When hexagonal Cr4ZnGeN2 in P-6m2 is calculated with r2SCAN, the states at the Fermi level per eV per atom of its element (Cr 3d) is 0.81, the states at the Fermi level per eV per atom of its element (Zn 3d) is 0.009, the states at the Fermi level per eV per atom of its element (Ge 4s) is 0.050, the states at the Fermi level per eV per atom of its element (Ge 4p) is 0.36 and the states at the Fermi level per eV per atom of its element (N 2p) is 0.13.
We ran r2SCAN on triclinic In3GaSn3 in P-1 and found that its plasma frequency is 6.72 eV, its rms Fermi velocity is 9.89 ×10⁵ m/s, its resistivity times mean free path is 11.7 ×10⁻¹⁶ Ω m², its lowest plasma frequency is 6.36 eV, its highest plasma frequency is 7.06 eV and its resistivity times mean free path along best axis is 10.8 ×10⁻¹⁶ Ω m².